Simulation summary

formula & case & method & remark & segregation energy from a substitutional site in bulk MoSi2 (negative if bound) [eV] \\
\hline
As_Si substitutional defect at the (112) symmetric [1$\bar{1}$0]-tilt grain boundary in C11b MoSi$_{2}$ & solute on a boundary-plane Si site, areal density one per 0.82 nm² & DFT-r2SCAN & not checked against measurements; the solute relaxes over 1 Å off that site & -0.67 \\
Sb on the Si site at the coincidence interface between tetragonal MoSi$_{2}$(110) and Ti-terminated TiN(111) & solute replacing the most compressed Si atom, one per 0.71 nm², 4:9 surface-cell coincidence, 0.1° rotation, strain on TiN 0.9% and 0.6% & DFT-r2SCAN & not checked against measurements; an idealized interface, with no sites tried inside the TiN & 0.17 \\